Calculations on surface decomposition of SiBrI2* to SiBrI* + I* on the Si termination of tetragonal-phase MoSi2(112) with rev-vdW-DF2 (remark: the surface itself rearranges) yield a Si-I separation at the saddle point for the dissociating bond of 2.88 Å, an abs(ν_imag) at the TS, rigid slab of 7 cm⁻¹, a net Bader charge of the adsorbate at the transition state of -0.36 e and a ΔE_ZPE‡ for the forward reaction of -0.02 eV.